First-principles data

| Formula | Symmetry | Functional | Formation energy from the elements [eV atom⁻¹] | observed |
|---|---|---|---|---|
| Ba2Sr4C9 | C2/m | r²SCAN | -0.15 | - |
| Be2InNb6O11 | P-3m1 | r²SCAN | -2.37 | - |
| Ta5P4 | I4/m | r²SCAN | -0.79 | - |
| Hf3TaSn2B6 | P3m1 | r²SCAN | -0.74 | - |
| BiO2 | C2/c | r²SCAN | -1.05 | - |
| LuPSe | Pnma | r²SCAN | -1.52 | - |
| Ti9Si2C8 | P63/mmc | r²SCAN | -0.89 | - |
| Sc6HfNb5O24 | P-1 | r²SCAN | -3.34 | - |
| Mg2Fe3RhO8 | R-3m | r2SCAN+U | -1.96 | - |
| Na3GeTeSe2 | P21/c | r2SCAN+rVV10 | -0.93 | - |
| BaSrTiGeO6 | F-43m | r²SCAN | -2.92 | - |
| LiLu2CuSe4 | Pm | r2SCAN+rVV10 | -1.60 | - |
| Ba8In5Ta5O27 | P-3m1 | r²SCAN | -2.91 | - |
| RbAl2SbTe2 | P-4m2 | HSE06+D3 | -0.64 | - |
| Rb2ZrSb2Te6 | C2/m | r2SCAN+rVV10 | -0.74 | - |
| ScAlSF4 | P4/mmm | r²SCAN | -3.51 | - |
| FeCo5Si2 | P4/mmm | r²SCAN | -0.34 | - |
| wurtzite BeTe | P63mc | r2SCAN+rVV10 | -0.46 | - |
| Ba2Mg4Mn2Rh3Pd4 | R-3m | r2SCAN+rVV10 | -0.50 | - |
| MgO | I4/m | r2SCAN+U | -2.83 | MgO (Fm-3m): formation enthalpy -603 kJ/mol (from combustion enthalpy of the element) |
| Bi8Ge3O18 | Cc | r²SCAN | -1.47 | - |
| LaMoN3 | R3c | GGA-PBEsol | -1.02 | - |
| Ca16YCu31O64 | P-1 | r2SCAN+U | -1.53 | - |
| Sr2BeSb2 | I-42d | r2SCAN+rVV10 | -0.90 | - |
| Rb4Tl2PbHg8CdS16 | F222 | r2SCAN+rVV10 | -0.53 | - |
| Zr2Ni3Si4 | Cmce | r²SCAN | -0.80 | - |
| thallous pyrophosphate | P-3m1 | r²SCAN | -1.79 | - |
| DyAsTe | P4/nmm | r²SCAN | -1.32 | - |
| CuAl | Pmma | r²SCAN | -0.18 | CuAl (C2/m): formation enthalpy -9.8 kcal/mol (298 K) |
| Ba2Ca6Rh | Fm-3m | r2SCAN+rVV10 | -0.12 | - |
| NiCd2 | Fd-3m | r²SCAN | 0.04 | - |
| RuTa2O6 | P42/mnm | r2SCAN+U | -2.62 | - |